DFT results

O vacancy near the interface of orthorhombic HfO2(100) on amorphous SiO2, mixed Hf/Si coordination (1 Hf, 1 Si), 0.6 Å inside a-SiO2 from interface 1 / TASK (remark: one site in one model; the carrier is trapped on other atoms nearby; not converged with the cell's size; the same calculation in HSE06 missed its lab check) / effective correlation energy U (charge -1): 0.10 eV
interstitial O near the interface of amorphous Al2O3 on amorphous In3GaZn2O8, 2.4 Å into the amorphous In3GaZn2O8 from interface 1, bonded to 2 Ga + 1 O at charge +2, bonded to 2 Ga + 1 Zn at charge -2 / HISS (remark: one site in one model; the defect moves or rebonds away from this site; its depth differs with its charge; the same calculation in HSE06 missed its lab check) / effective correlation energy U (charge 0): 1.41 eV
interstitial H near the interface between nitrided SiO2 and the polar faces of 4H-SiC, 4.7 Å into the 4H-SiC from interface 2, the C face, (000-1), of 4H-SiC against nitrided SiO2, bonded to 1 C at charge +1, bonded to 4 Si at charge -1 / DFT-r2SCAN (remark: one site in one model; its depth differs with its charge; the same calculation in HSE06 missed its lab check) / effective correlation energy U (charge 0): -0.98 eV
O interstitial near the Si2N2O–Si(001) interface, 1.8 Å deep in the Si from interface 2, bonds to 2 Si at charge 0 vs. 2 Si at charge -2 / TASK (remark: one site in one model; the same calculation in HSE06 missed its lab check) / effective correlation energy U (charge -1): -3.06 eV
In vacancy close to the interface between Al2O3 and the In-terminated InP(001) surface, site 3.5 Å inside InP from interface 1, where the upper (001) face of InP, terminated by cations, meets Al2O3, with 4 P nearest neighbours / DFT-r2SCAN (remark: one site in one model; the defect moves or rebonds away from this site; includes a wider rearrangement of the stack; the same calculation in HSE06 missed its lab check) / effective correlation energy U (charge 0): 0.11 eV / effective correlation energy U (charge -1): 0.26 eV
nitrogen substituting for oxygen near the interface of amorphous Al2O3 on amorphous InGaZnO4, mixed In/Zn coordination (2 In, 2 Zn), 1.8 Å inside a-InGaZnO4 from interface 2 / DFT-r2SCAN (remark: one site in one model; includes a wider rearrangement of the stack; not converged with the cell's size; an unsure charge correction; the same calculation in HSE06 missed its lab check) / effective correlation energy U (charge +4): 0.66 eV / effective correlation energy U (charge +3): 0.41 eV / effective correlation energy U (charge +2): -1.51 eV
interstitial H near the interface of Al2O3 on cation-terminated In0.5Ga0.5As(001), 7.3 Å into the In0.5Ga0.5As from interface 1, the upper cation-terminated (001) face of In0.5Ga0.5As against Al2O3, bonded to 1 As at charge +1, bonded to 1 Ga at charge -1 / TASK (remark: one site in one model; the same calculation in HSE06 missed its lab check) / effective correlation energy U (charge 0): -0.77 eV
H_i near the HfO2/InAs(001) interface with In termination, 1.3 Å into the InAs from interface 1, the upper cation-terminated (001) face of InAs against HfO2, bonded to 1 O at charge +1, bonded to 1 O at charge -1 / TASK (remark: one site in one model; the H stays a proton, with its electrons on the stack's own atoms; its depth differs with its charge; the same calculation in HSE06 missed its lab check) / effective correlation energy U (charge 0): -3.05 eV
Al vacancy near the interface of pseudomorphic Al0.25Ga0.75N on GaN(0001), distance 4.2 Å into the Al0.25Ga0.75N from interface 1, Ga-face GaN(0001) against Al0.25Ga0.75N, site coordinated by 4 N / DFT-HSE06 (remark: one site in one model; this method missed its lab check) / effective correlation energy U (charge -1): 0.38 eV / effective correlation energy U (charge -2): 0.31 eV
interstitial O near the interface of SiO2 on the polar faces of GaN, 0.1 Å into GaN, measured from its Ga-face (0001) junction with SiO2 (interface 1), Si coordination 2 at defect charge 0, Ga coordination 2 at defect charge -2 / DFT-r2SCAN (remark: one site in one model; the defect moves or rebonds away from this site; the same calculation in HSE06 missed its lab check) / effective correlation energy U (charge -1): 0.33 eV
fluorine interstitial close to the amorphous Al2O3/amorphous InGaZn4O7 interface, depth of 3.7 Å in amorphous Al2O3 from interface 1, 1 Al neighbor(s) in charge state +1, 2 Al neighbor(s) in charge state -1 / DFT-HSE06 (remark: one site in one model; includes a wider rearrangement of the stack; involves a charge at which the stack's own anions bond to each other; the defect moves or rebonds away from this site; its depth differs with its charge; this method missed its lab check) / effective correlation energy U (charge 0): -0.66 eV
In vacancy near the interface of pseudomorphic In0.5Ga0.5As on InP(001), 2.2 Å from interface 1 on the In0.5Ga0.5As side, site with 4 As neighbors / TASK (remark: one site in one model; the defect moves or rebonds away from this site; not converged with the cell's size; a broken-symmetry spin state; the same calculation in HSE06 missed its lab check) / effective correlation energy U (charge 0): -0.45 eV / effective correlation energy U (charge -1): 0.10 eV
a Ga vacancy near the interface of HfO2 on GaN(0001), 3.5 Å into the GaN from interface 1, the Ga face, (0001), of GaN against HfO2, at a site bonded to 4 N / DFT-HSE06 (remark: one site in one model; a broken-symmetry spin state; this method missed its lab check) / effective correlation energy U (charge -1): 0.55 eV
O vacancy in the vicinity of the a-HfO2/a-La2O3 interface, mixed Hf/La coordination (1 Hf, 2 La), 1.5 Å inside a-La2O3 from interface 2 / DFT-HSE06 (remark: one site in one model; a lower structure may be missing; this method missed its lab check) / effective correlation energy U (charge +1): 0.21 eV
a regular N atom (as a self-trapping site) near the interface of SiO2 on Si3N4, 3.1 Å into the amorphous Si3N4 from interface 1, at a site bonded to 3 Si / DFT-HSE06 (remark: one site in one model; this method missed its lab check) / effective correlation energy U (charge -1): 0.50 eV
interstitial Si near the interface of Si4O5N2 on Si(001), 1.2 Å into the Si from interface 1, bonded to 1 N + 1 O + 1 Si at charge +2, bonded to 1 N + 3 Si at charge 0 / DFT-HSE06 (remark: one site in one model; this method missed its lab check) / effective correlation energy U (charge +1): -0.13 eV
oxygen interstitial close to the amorphous HfO2/amorphous InGaZn4O7 interface, distance to interface 2 = 0.1 Å, in a-HfO2, CN(O) = 1 at q = +2, CN(Hf) = 2 and CN(In) = 1 at q = -2 / TASK (remark: one site in one model; the defect moves or rebonds away from this site; its depth differs with its charge; the same calculation in HSE06 missed its lab check) / effective correlation energy U (charge 0): 0.16 eV
H interstitial near the SiO2/Si(001) interface (model 2), 1.3 Å deep in the Si from interface 1, bonds to 2 Si at charge +1 vs. 1 Si at charge -1 / DFT-r2SCAN (remark: one site in one model; the same calculation in HSE06 missed its lab check) / effective correlation energy U (charge 0): 0.34 eV
H interstitial at the SiO2/Si0.75Ge0.25(001) interface (Si0.75Ge0.25 strained to Si), 1.0 Å from interface 2 in a-SiO2, bonded to 1 O for q = +1 and to 1 Si for q = -1 / TASK (remark: one site in one model; its rebonding leaves an atom further out short of a bond; the same calculation in HSE06 missed its lab check) / effective correlation energy U (charge 0): 0.53 eV
Ge on Si's site near the interface of HfO2/SiO2 on Si(001), 0.7 Å into the amorphous SiO2 from interface 2, the first interface of SiO2 with HfO2, at a site bonded to 4 O / HISS (remark: one site in one model; includes a wider rearrangement of the stack; not converged with the cell's size; the same calculation in HSE06 missed its lab check) / effective correlation energy U (charge -1): -1.26 eV
N vacancy near the interface of pseudomorphic Al0.5Ga0.5N on GaN(0001), 3.6 Å deep in GaN from interface 2, the N-polar (000-1) face of GaN in contact with Al0.5Ga0.5N, 4-fold Ga coordinated / HISS (remark: one site in one model; the same calculation in HSE06 missed its lab check) / effective correlation energy U (charge +2): -0.09 eV / effective correlation energy U (charge +1): 2.75 eV / effective correlation energy U (charge 0): 0.05 eV
V_Si near the interface of SiO2 on strain-relaxed Si0.5Ge0.5(001), z = 8.9 Å into Si0.5Ge0.5, with z = 0 at interface 2, site surrounded by 2 Ge and 2 Si nearest neighbours / DFT-HSE06 (remark: one site in one model; a nearby site is lower; a lower state of another sort isn't counted; this method missed its lab check) / effective correlation energy U (charge -3): 0.26 eV
aluminum substituting for zirconium near the interface of amorphous ZrO2 on amorphous Al2O3, site in the amorphous ZrO2 film, 2.7 Å off interface 1, CN = 8 (O) / DFT-HSE06 (remark: one site in one model; includes a wider rearrangement of the stack; involves a charge at which the stack's own anions bond to each other; not converged with the cell's size; this method missed its lab check) / effective correlation energy U (charge 0): -0.75 eV